compound & space group & method & result \\
\hline
O5 Ra1 V2 & Pmmn & r2SCAN+U & separation of the two highest valence bands in the VBM spin channel 0.00 eV \\
Sb1 Sn1 Ta6 & Pm$\bar{3}$ & r2SCAN meta-GGA & imaginary dielectric function ε$_{2}$ (interband only) at 0.5 eV 61; imaginary dielectric function ε$_{2}$ (interband only) at 0.75 eV 41; imaginary dielectric function ε$_{2}$ (interband only) at 1 eV 32; imaginary dielectric function ε$_{2}$ (interband only) at 1.25 eV 27; imaginary dielectric function ε$_{2}$ (interband only) at 1.5 eV 29; imaginary dielectric function ε$_{2}$ (interband only) at 2 eV 25 \\